- cubic arsenic monosulfide (AsS) (Fm-3m): PET-OMat-S (machine-learned potential) (remark: doubtful: it includes the strain energy of another functional's geometry) ΔE relative to C2/c 347.4 meV atom⁻¹
- monoclinic Mg2Al (P21/m): LDA (VWN) (remark: doubtful: it includes the strain energy of another functional's geometry) ΔE relative to C2/c 9.63 meV atom⁻¹
- KAlTe2 (P42/m): r2SCAN+D3(BJ) (remark: doubtful: it includes the strain energy of another functional's geometry) ΔE relative to C2/c 76.00 meV atom⁻¹